MACE-MPA-0 (machine-learned potential) predicts that WCu4 (I4/m) (remark: doubtful: it relaxed to a cell whose proportions differ from the given one's by over 8%) has a bulk modulus B0 of 178 GPa. GGA-PBEsol predicts that Ag2CuIn (P4/mmm) has a frequency of the lowest Γ-point optical mode (negative values denote imaginary frequencies) of 80.36 1/cm. GGA-PBEsol predicts that MgTiF6 (Fm-3m) has a VRH Poisson's ratio of 0.284, a longitudinal sound velocity vl (polycrystalline) of 7.172 km/s, a speed of sound (shear waves, polycrystal) of 3.938 km/s and a Debye temperature from elastic constants of 539.3 K. HSE06 hybrid DFT gives HfTi3Ge2 (I4mm) a calculated electronic band gap of 0.00 eV. r2SCAN meta-GGA predicts that SrAu2Si2 (I4/mmm) has a formation energy of -0.53 eV atom⁻¹. r2SCAN meta-GGA gives LaMgPd2Zn (I-4m2) a crystallographic density Dx of 7.239 g/cm³, an average nearest-neighbor distance ⟨dNN⟩ of 2.753 Å, a unit-cell parameter a of 4.073 Å, a unit-cell edge length c of 12.21 Å and a mean bond length between the La site and its 16 nearest neighbours of 3.428 Å. optB86b-vdW gives Fe2Pt (Fd-3m) an average volume per atom of 12.6 Å3/atom. RPA@r2SCAN gives NaMgBN2 (I-4m2) a formation energy of -0.79 eV atom⁻¹. SevenNet-l3i5 (machine-learned potential) predicts that Cu2AgAl3S6 (C2) has a speed of sound (shear waves, polycrystal) of 2.699 km/s and a Debye temperature from elastic constants of 334.6 K. r2SCAN0 gives rhombohedral LaAlO3 (R-3c) a calculated electronic band gap of 6.43 eV. Measurements on it find a band gap of 5.6 eV (perovskite). vdW-DF2 gives Cd3HgSe2Te2 (P3m1) a formation energy of -0.39 eV atom⁻¹. GGA-PBEsol gives InGa2Al3P6 (P3m1) (remark: without LO-TO splitting) a highest optical phonon frequency at Γ of 458 1/cm.